According to r²SCAN, the (311) surface of Sr₂NiO₄ (space group Fd3̄m) (remark: perhaps lowered by a distortion) has a surface energy per unit area of 0.3 J/m2.
According to r²SCAN, BaCo₂SnN₂ (space group P1) has a volume of 18 Å³/atom.